First-principles data

In-Ga-Zn oxide (amorphous, 3:2:1 metal atomic ratio), H atom (neighbours Ga at 1.65 Å (which has 3 O), Zn at 1.75 Å (3 O); nearest O at 2.54 and 2.62 Å) at an O vacancy holding two H (charge 0; as two H on metals; the missing O was bonded to 2 In, 1 Ga and 1 Zn; nearest metals Zn at 1.7 Å, Ga at 2.0 Å, In at 2.8 Å, In at 2.8 Å and In at 3.2 Å) | r2SCAN (remark: such values missed their lab check, which had only other elements; a learned potential made the glass; includes a lasting rearrangement of the glass) | quadrupole coupling C_Q of ²H 0.087 MHz | field-gradient asymmetry η 0.07
4H-SiC in P63mc, Ga on Si's site next to interstitial F, 4H polytype, charge -1, spin 1/2, on the hexagonal site of Si, about C1 symmetry, nucleus: Si with 1 F at 1.79 Å and 4 C at 1.89 to 1.94 Å, 1.89 Å from the atom with the most spin | HSE06 (remark: this charge is never the stable one) | net spin on the atom (in its Voronoi cell) -0.007 electrons | net s spin on the atom (in its PAW sphere) -0.003 electrons | net p spin on the atom (in its PAW sphere) -0.007 electrons | net d spin on the atom (in its PAW sphere) 0.001 electrons
argutite (GeO2), Zn substituting for Ge, charge -1, spin 1/2, about D2h symmetry, nucleus: O with 3 Ge at 1.87 to 1.91 Å, 4.43 Å from the atom with the most spin, mean of 8 alike | HSE06 | principal ¹⁷O hyperfine value (smallest in size) 0.88 MHz | principal ¹⁷O hyperfine value (middle in size) 1.06 MHz | principal ¹⁷O hyperfine value (largest in size) -6.27 MHz | core-polarization part of the isotropic ¹⁷O hyperfine coupling 1.87 MHz
rhombohedral MoS2, Cl substituting for S, 3a site, CN = 3 (Mo), d_avg = 2.40 Å | DD-RSH-CAM (remark: a charge may not be stable; this method missed its lab check) | transition level below conduction band (0/-1) 0.07 eV
clean Rh(111), band of the Mo-F stretch of F bonded to Mo and Rh (mixed with the skeletal bend at Rh bonded to F and 9 Rh; the lower in wavenumber of 2 such; one mode per cell) at the reacting site after the step MoF6 → MoF5* + F*, cell area 1.0 nm² | rev-vdW-DF2 (remark: such values missed their lab check in r2SCAN+rVV10; the product may have lower forms) | harmonic wavenumber 376 cm-1
polar orthorhombic (Pca21) ZrO2 with Lu on 6.25% of the cation sites and compensating vacancies on 1.56% of the O sites, clamped to the polar phase's (111) plane at 0% biaxial strain, in its own lowest orientation, one quasi-random Zr30Lu2O63 cell | r2SCAN+rVV10 (remark: not checked against measurements) | shortest edge of the pseudocubic cell 5.070 Å | middle edge of the pseudocubic cell 5.112 Å | longest edge of the pseudocubic cell 5.270 Å
In-Ga-Zn oxide (amorphous, 2:3:1 metal atomic ratio), Ga atom (neighbours O at 1.82, 1.82, 1.84 and 1.93 Å; nearest metal Ga at 3.27 Å; 2.44 Å from the defect) at interstitial H (charge +1; as a hydroxyl; nearest metals Ga at 2.4 Å, Ga at 2.7 Å, Ga at 2.7 Å, Ga at 3.4 Å and In at 3.5 Å) | HSE06 ΔSCF on r2SCAN geometries (remark: not checked against measurements; a learned potential made the glass; without the cell's charged background, about 0.2 eV higher per unit of positive charge) | core-level Ga 2p binding-energy shift (relative to its element's mean in the defect-free film) 0.22 eV
gaseous CoF4, name: cobalt tetrafluoride | G0W0@ωB97X-D3(BJ)//ωB97X-D3(BJ) (remark: not checked against measurements) | binding energy of occupied level 1 (counted from the highest, with levels of like energy grouped) 14.8 eV | binding energy of occupied level 2 (counted from the highest, with levels of like energy grouped) 15.0 eV | binding energy of occupied level 3 (counted from the highest, with levels of like energy grouped) 15.8 eV | binding energy of occupied level 4 (counted from the highest, with levels of like energy grouped) 15.9 eV | binding energy of occupied level 5 (counted from the highest, with levels of like energy grouped) 16.1 eV | binding energy of occupied level 6 (counted from the highest, with levels of like energy grouped) 16.6 eV
neutral aqueous hydrolysis of SiF3–OSiH3 (a cluster mimicking SiO2) at the Si–O bond, neat H₂O, associative path, 4 added explicit H₂O | DLPNO-CCSD(T)/CBS//B3LYP-D4 plus ωB97M-V/SMD solvation (remark: this method missed its lab check; in ωB97M-V/SMD it lies below a neighboring minimum, so is no barrier from that side) | Gibbs energy of the second transition state relative to the separated reactants (H transfer, 25 °C) 25.8 kJ/mol
clean GaP(110), etch step *GaF + HF(g) → *GaF-F + H (on 1 P) (HF splitting its H-F bond; once the site has reacted with 1 HF), 1.25 nm² surface cell | rev-vdW-DF2//r2SCAN+rVV10 (remark: not checked against measurements; other bonds change too; the product isn't quite the equation's) | reaction energy (from the separated reactants to the product) -0.87 eV
gaseous ZnEt2(PMe3), name: diethyl(trimethylphosphine)zinc | binary-encounter-Bethe (BEB) theory on G0W0 levels//ωB97X-D3(BJ) (remark: not checked against measurements) | total electron-impact ionization cross section at 50 eV 27.0 Å² | total electron-impact ionization cross section at 70 eV 28.5 Å² | total electron-impact ionization cross section at 100 eV 27.9 Å² | total electron-impact ionization cross section at 200 eV 22.5 Å² | total electron-impact ionization cross section at 500 eV 13.6 Å² | total electron-impact ionization cross section at 1000 eV 8.38 Å²
clean Al(111), etch step CH3Cl(g) → CH3 (on 1 Al) + Cl (on 1 Al) (CH3Cl breaking its C-Cl bond), 1.10 nm² surface cell | transition-state theory on RPBE//r2SCAN+rVV10 (remark: not checked against measurements) | log10 of the rate of crossing the barrier in s⁻¹ (from the gas at 1 Torr, per free site, 25 °C) -9.3 | log10 of the rate of crossing the barrier in s⁻¹ (from the gas at 1 Torr, per free site, 250 °C) -3.6 | log10 of the rate of crossing the barrier in s⁻¹ (from the gas at 1 Torr, per free site, 600 °C) -0.3